Relaxed structures from a DFT study of ZrO2 (P42/nmc); tetragonal structure, in tension along [110]

They can include metastable forms, forms that only their symmetry keeps from distorting, and reference structures, such as a clean host or a free molecule. Many lattices were held, and may come from another functional.

The crystal (ZrO2), relaxed in r2SCAN with its tensile strain held at 1% and its other strains free:
{"group": "Ccce", "origin": 2, "cell": {"a": 5.081, "b": 5.144, "c": 5.219}, "sites": [["O", "8h", 0.25, 0, 0.4464], ["Zr", "4b", 0, 0.25, 0.75]]}

The crystal (ZrO2), relaxed in r2SCAN with its tensile strain held at 2.5% and its other strains free:
{"group": "Ccce", "origin": 2, "cell": {"a": 5.062, "b": 5.221, "c": 5.213}, "sites": [["O", "8h", 0.25, 0, 0.4449], ["Zr", "4b", 0, 0.25, 0.75]]}

The crystal (ZrO2), relaxed in r2SCAN with its tensile strain held at 5% and its other strains free:
{"group": "Ccce", "origin": 2, "cell": {"a": 5.031, "b": 5.348, "c": 5.209}, "sites": [["O", "8h", 0.25, 0, 0.4413], ["Zr", "4b", 0, 0.25, 0.75]]}

The crystal (ZrO2), relaxed in r2SCAN with its tensile strain held at 7.5% and its other strains free:
{"group": "Ccce", "origin": 2, "cell": {"a": 5.0, "b": 5.475, "c": 5.215}, "sites": [["O", "8h", 0.25, 0, 0.4366], ["Zr", "4b", 0, 0.25, 0.75]]}

The crystal (ZrO2), relaxed in r2SCAN with its tensile strain held at 10% and its other strains free:
{"group": "Ccce", "origin": 2, "cell": {"a": 4.969, "b": 5.602, "c": 5.229}, "sites": [["O", "8h", 0.25, 0, 0.431], ["Zr", "4b", 0, 0.25, 0.75]]}

The crystal (ZrO2), relaxed in r2SCAN with its tensile strain held at 12.5% and its other strains free:
{"group": "Ccce", "origin": 2, "cell": {"a": 4.935, "b": 5.73, "c": 5.247}, "sites": [["O", "8h", 0.25, 0, 0.4261], ["Zr", "4b", 0, 0.25, 0.75]]}

The crystal (ZrO2), relaxed in r2SCAN with its tensile strain held at 15% and its other strains free:
{"group": "Ccce", "origin": 2, "cell": {"a": 4.901, "b": 5.857, "c": 5.274}, "sites": [["O", "8h", 0.25, 0, 0.4204], ["Zr", "4b", 0, 0.25, 0.75]]}

The crystal (ZrO2), relaxed in r2SCAN with its tensile strain held at 17.5% and its other strains free:
{"group": "Ccce", "origin": 2, "cell": {"a": 4.868, "b": 5.984, "c": 5.307}, "sites": [["O", "8h", 0.25, 0, 0.4144], ["Zr", "4b", 0, 0.25, 0.75]]}

The crystal (ZrO2), relaxed in r2SCAN with its tensile strain held at 20% and its other strains free:
{"group": "Ccce", "origin": 2, "cell": {"a": 4.836, "b": 6.112, "c": 5.349}, "sites": [["O", "8h", 0.25, 0, 0.4069], ["Zr", "4b", 0, 0.25, 0.75]]}

The crystal (ZrO2), relaxed in r2SCAN with its tensile strain held at 22.5% and its other strains free:
{"group": "Ccce", "origin": 2, "cell": {"a": 4.802, "b": 6.239, "c": 5.392}, "sites": [["O", "8h", 0.25, 0, 0.4017], ["Zr", "4b", 0, 0.25, 0.75]]}

The crystal (ZrO2), relaxed in r2SCAN with its tensile strain held at 25% and its other strains free:
{"group": "Ccce", "origin": 2, "cell": {"a": 4.771, "b": 6.366, "c": 5.444}, "sites": [["O", "8h", 0.25, 0, 0.3951], ["Zr", "4b", 0, 0.25, 0.75]]}

The crystal (ZrO2), relaxed in r2SCAN with its tensile strain held at 27.5% and its other strains free:
{"group": "Ccce", "origin": 2, "cell": {"a": 4.742, "b": 6.494, "c": 5.498}, "sites": [["O", "8h", 0.25, 0, 0.3898], ["Zr", "4b", 0, 0.25, 0.75]]}

The crystal (ZrO2), relaxed in r2SCAN with its tensile strain held at 30% and its other strains free:
{"group": "Ccce", "origin": 2, "cell": {"a": 4.714, "b": 6.621, "c": 5.561}, "sites": [["O", "8h", 0.25, 0, 0.3838], ["Zr", "4b", 0, 0.25, 0.75]]}

The crystal (ZrO2), relaxed in r2SCAN with its tensile strain held at 32.5% and its other strains free:
{"group": "Ccce", "origin": 2, "cell": {"a": 4.688, "b": 6.748, "c": 5.624}, "sites": [["O", "8h", 0.25, 0, 0.3788], ["Zr", "4b", 0, 0.25, 0.75]]}

The crystal (ZrO2), relaxed in r2SCAN with its tensile strain held at 35% and its other strains free:
{"group": "Ccce", "origin": 2, "cell": {"a": 4.664, "b": 6.876, "c": 5.693}, "sites": [["O", "8h", 0.25, 0, 0.3735], ["Zr", "4b", 0, 0.25, 0.75]]}

The crystal (ZrO2), relaxed in r2SCAN with its tensile strain held at 37.5% and its other strains free:
{"group": "Ccce", "origin": 2, "cell": {"a": 4.644, "b": 7.003, "c": 5.759}, "sites": [["O", "8h", 0.25, 0, 0.3693], ["Zr", "4b", 0, 0.25, 0.75]]}

The crystal (ZrO2), relaxed in r2SCAN with its tensile strain held at 40% and its other strains free:
{"group": "Ccce", "origin": 2, "cell": {"a": 4.626, "b": 7.13, "c": 5.829}, "sites": [["O", "8h", 0.25, 0, 0.3645], ["Zr", "4b", 0, 0.25, 0.75]]}

The crystal (ZrO2), relaxed in r2SCAN with its tensile strain held at 42.5% and its other strains free:
{"group": "Ccce", "origin": 2, "cell": {"a": 4.612, "b": 7.258, "c": 5.887}, "sites": [["O", "8h", 0.25, 0, 0.3621], ["Zr", "4b", 0, 0.25, 0.75]]}

The crystal (ZrO2), relaxed in r2SCAN with its tensile strain held at 45% and its other strains free:
{"group": "Ccce", "origin": 2, "cell": {"a": 4.595, "b": 7.385, "c": 5.951}, "sites": [["O", "8h", 0.25, 0, 0.357], ["Zr", "4b", 0, 0.25, 0.75]]}

The crystal (ZrO2), relaxed in r2SCAN with its tensile strain held at 47.5% and its other strains free:
{"group": "Ccce", "origin": 2, "cell": {"a": 4.582, "b": 7.512, "c": 5.991}, "sites": [["O", "8h", 0.25, 0, 0.3564], ["Zr", "4b", 0, 0.25, 0.75]]}

The crystal (ZrO2), relaxed in r2SCAN with its tensile strain held at 50% and its other strains free:
{"group": "Ccce", "origin": 2, "cell": {"a": 4.554, "b": 7.64, "c": 6.038}, "sites": [["O", "8h", 0.25, 0, 0.3513], ["Zr", "4b", 0, 0.25, 0.75]]}

The crystal (ZrO2), relaxed in r2SCAN with its tensile strain held at 52.5% and its other strains free:
{"group": "Ccce", "origin": 2, "cell": {"a": 4.53, "b": 7.767, "c": 6.06}, "sites": [["O", "8h", 0.25, 0, 0.3508], ["Zr", "4b", 0, 0.25, 0.75]]}

The crystal (ZrO2), relaxed in r2SCAN with its tensile strain held at 55% and its other strains free:
{"group": "Ccce", "origin": 2, "cell": {"a": 4.457, "b": 7.894, "c": 5.994}, "sites": [["O", "8h", 0.25, 0, 0.3486], ["Zr", "4b", 0, 0.25, 0.75]]}

The crystal (ZrO2), relaxed in r2SCAN with its tensile strain held at 47.5% and its other strains free:
{"group": "Ccce", "origin": 2, "cell": {"a": 4.578, "b": 7.512, "c": 5.967}, "sites": [["O", "8h", 0.25, 0, 0.3556], ["Zr", "4b", 0, 0.25, 0.75]]}

The crystal (ZrO2), relaxed in PBEsol with its tensile strain held at 1% and its other strains free:
{"group": "Ccce", "origin": 2, "cell": {"a": 5.058, "b": 5.121, "c": 5.17}, "sites": [["O", "8h", 0.25, 0, 0.451], ["Zr", "4b", 0, 0.25, 0.75]]}

The crystal (ZrO2), relaxed in PBEsol with its tensile strain held at 2.5% and its other strains free:
{"group": "Ccce", "origin": 2, "cell": {"a": 5.04, "b": 5.197, "c": 5.164}, "sites": [["O", "8h", 0.25, 0, 0.4492], ["Zr", "4b", 0, 0.25, 0.75]]}

The crystal (ZrO2), relaxed in PBEsol with its tensile strain held at 5% and its other strains free:
{"group": "Ccce", "origin": 2, "cell": {"a": 5.009, "b": 5.324, "c": 5.16}, "sites": [["O", "8h", 0.25, 0, 0.4454], ["Zr", "4b", 0, 0.25, 0.75]]}

The crystal (ZrO2), relaxed in PBEsol with its tensile strain held at 7.5% and its other strains free:
{"group": "Ccce", "origin": 2, "cell": {"a": 4.977, "b": 5.451, "c": 5.162}, "sites": [["O", "8h", 0.25, 0, 0.4408], ["Zr", "4b", 0, 0.25, 0.75]]}

The crystal (ZrO2), relaxed in PBEsol with its tensile strain held at 10% and its other strains free:
{"group": "Ccce", "origin": 2, "cell": {"a": 4.946, "b": 5.577, "c": 5.176}, "sites": [["O", "8h", 0.25, 0, 0.4345], ["Zr", "4b", 0, 0.25, 0.75]]}

The crystal (ZrO2), relaxed in PBEsol with its tensile strain held at 12.5% and its other strains free:
{"group": "Ccce", "origin": 2, "cell": {"a": 4.911, "b": 5.704, "c": 5.194}, "sites": [["O", "8h", 0.25, 0, 0.43], ["Zr", "4b", 0, 0.25, 0.75]]}

The crystal (ZrO2), relaxed in PBEsol with its tensile strain held at 15% and its other strains free:
{"group": "Ccce", "origin": 2, "cell": {"a": 4.877, "b": 5.831, "c": 5.216}, "sites": [["O", "8h", 0.25, 0, 0.4245], ["Zr", "4b", 0, 0.25, 0.75]]}

The crystal (ZrO2), relaxed in PBEsol with its tensile strain held at 17.5% and its other strains free:
{"group": "Ccce", "origin": 2, "cell": {"a": 4.844, "b": 5.958, "c": 5.247}, "sites": [["O", "8h", 0.25, 0, 0.4169], ["Zr", "4b", 0, 0.25, 0.75]]}

The crystal (ZrO2), relaxed in PBEsol with its tensile strain held at 20% and its other strains free:
{"group": "Ccce", "origin": 2, "cell": {"a": 4.809, "b": 6.084, "c": 5.284}, "sites": [["O", "8h", 0.25, 0, 0.41], ["Zr", "4b", 0, 0.25, 0.75]]}

The crystal (ZrO2), relaxed in PBEsol with its tensile strain held at 22.5% and its other strains free:
{"group": "Ccce", "origin": 2, "cell": {"a": 4.775, "b": 6.211, "c": 5.324}, "sites": [["O", "8h", 0.25, 0, 0.4045], ["Zr", "4b", 0, 0.25, 0.75]]}

The crystal (ZrO2), relaxed in PBEsol with its tensile strain held at 25% and its other strains free:
{"group": "Ccce", "origin": 2, "cell": {"a": 4.743, "b": 6.338, "c": 5.369}, "sites": [["O", "8h", 0.25, 0, 0.3982], ["Zr", "4b", 0, 0.25, 0.75]]}

The crystal (ZrO2), relaxed in PBEsol with its tensile strain held at 27.5% and its other strains free:
{"group": "Ccce", "origin": 2, "cell": {"a": 4.712, "b": 6.465, "c": 5.419}, "sites": [["O", "8h", 0.25, 0, 0.3924], ["Zr", "4b", 0, 0.25, 0.75]]}

The crystal (ZrO2), relaxed in PBEsol with its tensile strain held at 30% and its other strains free:
{"group": "Ccce", "origin": 2, "cell": {"a": 4.684, "b": 6.592, "c": 5.471}, "sites": [["O", "8h", 0.25, 0, 0.3867], ["Zr", "4b", 0, 0.25, 0.75]]}

The crystal (ZrO2), relaxed in PBEsol with its tensile strain held at 32.5% and its other strains free:
{"group": "Ccce", "origin": 2, "cell": {"a": 4.658, "b": 6.718, "c": 5.525}, "sites": [["O", "8h", 0.25, 0, 0.3814], ["Zr", "4b", 0, 0.25, 0.75]]}

The crystal (ZrO2), relaxed in PBEsol with its tensile strain held at 35% and its other strains free:
{"group": "Ccce", "origin": 2, "cell": {"a": 4.635, "b": 6.845, "c": 5.579}, "sites": [["O", "8h", 0.25, 0, 0.3764], ["Zr", "4b", 0, 0.25, 0.75]]}

The crystal (ZrO2), relaxed in PBEsol with its tensile strain held at 37.5% and its other strains free:
{"group": "Ccce", "origin": 2, "cell": {"a": 4.615, "b": 6.972, "c": 5.631}, "sites": [["O", "8h", 0.25, 0, 0.3719], ["Zr", "4b", 0, 0.25, 0.75]]}

The crystal (ZrO2), relaxed in PBEsol with its tensile strain held at 40% and its other strains free:
{"group": "Ccce", "origin": 2, "cell": {"a": 4.597, "b": 7.099, "c": 5.678}, "sites": [["O", "8h", 0.25, 0, 0.3679], ["Zr", "4b", 0, 0.25, 0.75]]}

The crystal (ZrO2), relaxed in PBEsol with its tensile strain held at 42.5% and its other strains free:
{"group": "Ccce", "origin": 2, "cell": {"a": 4.577, "b": 7.225, "c": 5.718}, "sites": [["O", "8h", 0.25, 0, 0.3643], ["Zr", "4b", 0, 0.25, 0.75]]}

The crystal (ZrO2), relaxed in PBEsol with its tensile strain held at 45% and its other strains free:
{"group": "Ccce", "origin": 2, "cell": {"a": 4.549, "b": 7.352, "c": 5.746}, "sites": [["O", "8h", 0.25, 0, 0.3615], ["Zr", "4b", 0, 0.25, 0.75]]}

The crystal (ZrO2), relaxed in PBEsol with its tensile strain held at 47.5% and its other strains free:
{"group": "Ccce", "origin": 2, "cell": {"a": 4.51, "b": 7.479, "c": 5.754}, "sites": [["O", "8h", 0.25, 0, 0.3596], ["Zr", "4b", 0, 0.25, 0.75]]}

The crystal (ZrO2), relaxed in PBEsol with its tensile strain held at 50% and its other strains free:
{"group": "Ccce", "origin": 2, "cell": {"a": 4.447, "b": 7.606, "c": 5.665}, "sites": [["O", "8h", 0.25, 0, 0.3603], ["Zr", "4b", 0, 0.25, 0.75]]}

The crystal (ZrO2), relaxed in PBEsol with its tensile strain held at 48.75% and its other strains free:
{"group": "Ccce", "origin": 2, "cell": {"a": 4.468, "b": 7.542, "c": 5.643}, "sites": [["O", "8h", 0.25, 0, 0.3621], ["Zr", "4b", 0, 0.25, 0.75]]}

The crystal (ZrO2), relaxed in PBEsol with its tensile strain held at 52.5% and its other strains free:
{"group": "Ccce", "origin": 2, "cell": {"a": 4.378, "b": 7.732, "c": 5.557}, "sites": [["O", "8h", 0.25, 0, 0.362], ["Zr", "4b", 0, 0.25, 0.75]]}

The crystal (ZrO2), relaxed in PBEsol with its tensile strain held at 55% and its other strains free:
{"group": "Ccce", "origin": 2, "cell": {"a": 4.325, "b": 7.859, "c": 5.427}, "sites": [["O", "8h", 0.25, 0, 0.3652], ["Zr", "4b", 0, 0.25, 0.75]]}

The crystal (ZrO2), relaxed in PBEsol with its tensile strain held at 48.75% and its other strains free:
{"group": "Ccce", "origin": 2, "cell": {"a": 4.479, "b": 7.542, "c": 5.612}, "sites": [["O", "8h", 0.25, 0, 0.3622], ["Zr", "4b", 0, 0.25, 0.75]]}

The crystal (ZrO2), relaxed in RPBE with its tensile strain held at 1% and its other strains free:
{"group": "Ccce", "origin": 2, "cell": {"a": 5.142, "b": 5.207, "c": 5.365}, "sites": [["O", "8h", 0.25, 0, 0.4351], ["Zr", "4b", 0, 0.25, 0.75]]}

The crystal (ZrO2), relaxed in RPBE with its tensile strain held at 2.5% and its other strains free:
{"group": "Ccce", "origin": 2, "cell": {"a": 5.122, "b": 5.285, "c": 5.36}, "sites": [["O", "8h", 0.25, 0, 0.4335], ["Zr", "4b", 0, 0.25, 0.75]]}

The crystal (ZrO2), relaxed in RPBE with its tensile strain held at 5% and its other strains free:
{"group": "Ccce", "origin": 2, "cell": {"a": 5.088, "b": 5.413, "c": 5.362}, "sites": [["O", "8h", 0.25, 0, 0.4298], ["Zr", "4b", 0, 0.25, 0.75]]}

The crystal (ZrO2), relaxed in RPBE with its tensile strain held at 7.5% and its other strains free:
{"group": "Ccce", "origin": 2, "cell": {"a": 5.055, "b": 5.542, "c": 5.373}, "sites": [["O", "8h", 0.25, 0, 0.4253], ["Zr", "4b", 0, 0.25, 0.75]]}

The crystal (ZrO2), relaxed in RPBE with its tensile strain held at 10% and its other strains free:
{"group": "Ccce", "origin": 2, "cell": {"a": 5.021, "b": 5.671, "c": 5.397}, "sites": [["O", "8h", 0.25, 0, 0.4198], ["Zr", "4b", 0, 0.25, 0.75]]}

The crystal (ZrO2), relaxed in RPBE with its tensile strain held at 12.5% and its other strains free:
{"group": "Ccce", "origin": 2, "cell": {"a": 4.985, "b": 5.8, "c": 5.431}, "sites": [["O", "8h", 0.25, 0, 0.414], ["Zr", "4b", 0, 0.25, 0.75]]}

The crystal (ZrO2), relaxed in RPBE with its tensile strain held at 15% and its other strains free:
{"group": "Ccce", "origin": 2, "cell": {"a": 4.948, "b": 5.929, "c": 5.472}, "sites": [["O", "8h", 0.25, 0, 0.4079], ["Zr", "4b", 0, 0.25, 0.75]]}

The crystal (ZrO2), relaxed in RPBE with its tensile strain held at 17.5% and its other strains free:
{"group": "Ccce", "origin": 2, "cell": {"a": 4.912, "b": 6.058, "c": 5.525}, "sites": [["O", "8h", 0.25, 0, 0.4014], ["Zr", "4b", 0, 0.25, 0.75]]}

The crystal (ZrO2), relaxed in RPBE with its tensile strain held at 20% and its other strains free:
{"group": "Ccce", "origin": 2, "cell": {"a": 4.876, "b": 6.187, "c": 5.586}, "sites": [["O", "8h", 0.25, 0, 0.3951], ["Zr", "4b", 0, 0.25, 0.75]]}

The crystal (ZrO2), relaxed in RPBE with its tensile strain held at 22.5% and its other strains free:
{"group": "Ccce", "origin": 2, "cell": {"a": 4.841, "b": 6.316, "c": 5.659}, "sites": [["O", "8h", 0.25, 0, 0.3884], ["Zr", "4b", 0, 0.25, 0.75]]}

The crystal (ZrO2), relaxed in RPBE with its tensile strain held at 25% and its other strains free:
{"group": "Ccce", "origin": 2, "cell": {"a": 4.805, "b": 6.445, "c": 5.741}, "sites": [["O", "8h", 0.25, 0, 0.3823], ["Zr", "4b", 0, 0.25, 0.75]]}

The crystal (ZrO2), relaxed in RPBE with its tensile strain held at 27.5% and its other strains free:
{"group": "Ccce", "origin": 2, "cell": {"a": 4.77, "b": 6.574, "c": 5.836}, "sites": [["O", "8h", 0.25, 0, 0.3756], ["Zr", "4b", 0, 0.25, 0.75]]}

The crystal (ZrO2), relaxed in RPBE with its tensile strain held at 30% and its other strains free:
{"group": "Ccce", "origin": 2, "cell": {"a": 4.738, "b": 6.702, "c": 5.935}, "sites": [["O", "8h", 0.25, 0, 0.3707], ["Zr", "4b", 0, 0.25, 0.75]]}

The crystal (ZrO2), relaxed in RPBE with its tensile strain held at 32.5% and its other strains free:
{"group": "Ccce", "origin": 2, "cell": {"a": 4.705, "b": 6.831, "c": 6.055}, "sites": [["O", "8h", 0.25, 0, 0.3637], ["Zr", "4b", 0, 0.25, 0.75]]}

The crystal (ZrO2), relaxed in RPBE with its tensile strain held at 35% and its other strains free:
{"group": "Ccce", "origin": 2, "cell": {"a": 4.672, "b": 6.96, "c": 6.178}, "sites": [["O", "8h", 0.25, 0, 0.3586], ["Zr", "4b", 0, 0.25, 0.75]]}

The crystal (ZrO2), relaxed in RPBE with its tensile strain held at 37.5% and its other strains free:
{"group": "Ccce", "origin": 2, "cell": {"a": 4.64, "b": 7.089, "c": 6.313}, "sites": [["O", "8h", 0.25, 0, 0.3535], ["Zr", "4b", 0, 0.25, 0.75]]}

The crystal (ZrO2), relaxed in RPBE with its tensile strain held at 40% and its other strains free:
{"group": "Ccce", "origin": 2, "cell": {"a": 4.611, "b": 7.218, "c": 6.442}, "sites": [["O", "8h", 0.25, 0, 0.3519], ["Zr", "4b", 0, 0.25, 0.75]]}

The crystal (ZrO2), relaxed in RPBE with its tensile strain held at 42.5% and its other strains free:
{"group": "Ccce", "origin": 2, "cell": {"a": 4.573, "b": 7.347, "c": 6.616}, "sites": [["O", "8h", 0.25, 0, 0.3463], ["Zr", "4b", 0, 0.25, 0.75]]}

The crystal (ZrO2), relaxed in RPBE with its tensile strain held at 45% and its other strains free:
{"group": "Ccce", "origin": 2, "cell": {"a": 4.534, "b": 7.476, "c": 6.793}, "sites": [["O", "8h", 0.25, 0, 0.3445], ["Zr", "4b", 0, 0.25, 0.75]]}

The crystal (ZrO2), relaxed in RPBE with its tensile strain held at 47.5% and its other strains free:
{"group": "Ccce", "origin": 2, "cell": {"a": 4.476, "b": 7.605, "c": 7.035}, "sites": [["O", "8h", 0.25, 0, 0.3384], ["Zr", "4b", 0, 0.25, 0.75]]}

The crystal (ZrO2), relaxed in RPBE with its tensile strain held at 50% and its other strains free:
{"group": "Ccce", "origin": 2, "cell": {"a": 4.405, "b": 7.734, "c": 7.318}, "sites": [["O", "8h", 0.25, 0, 0.3357], ["Zr", "4b", 0, 0.25, 0.75]]}

The crystal (ZrO2), relaxed in RPBE with its tensile strain held at 43.75% and its other strains free:
{"group": "Ccce", "origin": 2, "cell": {"a": 4.553, "b": 7.411, "c": 6.702}, "sites": [["O", "8h", 0.25, 0, 0.3458], ["Zr", "4b", 0, 0.25, 0.75]]}

The crystal (ZrO2), relaxed in RPBE with its tensile strain held at 41.25% and its other strains free:
{"group": "Ccce", "origin": 2, "cell": {"a": 4.591, "b": 7.282, "c": 6.532}, "sites": [["O", "8h", 0.25, 0, 0.3486], ["Zr", "4b", 0, 0.25, 0.75]]}

The crystal (ZrO2), relaxed in RPBE with its tensile strain held at 40% and its other strains free:
{"group": "Ccce", "origin": 2, "cell": {"a": 4.591, "b": 7.218, "c": 6.508}, "sites": [["O", "8h", 0.25, 0, 0.3505], ["Zr", "4b", 0, 0.25, 0.75]]}

The crystal (ZrO2), relaxed in RPBE with its tensile strain held at 41.87% and its other strains free:
{"group": "Ccce", "origin": 2, "cell": {"a": 4.588, "b": 7.314, "c": 6.549}, "sites": [["O", "8h", 0.25, 0, 0.348], ["Zr", "4b", 0, 0.25, 0.75]]}

The crystal (ZrO2), relaxed in RPBE with its tensile strain held at 41.87% and its other strains free:
{"group": "Ccce", "origin": 2, "cell": {"a": 4.539, "b": 7.314, "c": 6.726}, "sites": [["O", "8h", 0.25, 0, 0.3473], ["Zr", "4b", 0, 0.25, 0.75]]}

The crystal (ZrO2), relaxed in RPBE with its tensile strain held at 41.25% and its other strains free:
{"group": "Ccce", "origin": 2, "cell": {"a": 4.544, "b": 7.282, "c": 6.707}, "sites": [["O", "8h", 0.25, 0, 0.3476], ["Zr", "4b", 0, 0.25, 0.75]]}
